When Na_{Sr} in cubic strontium difluoride (1 in 8) is calculated with LDA, the net spin moment of the cell is 1 μB and the largest spin moment on one atom is 0.075 μB. We ran LDA on the (111) surface plane of cubic carbon (Fd3̄m, No. 227) (4.1 Å film, hydrogen-capped) and found that its electron affinity is 1.3 eV.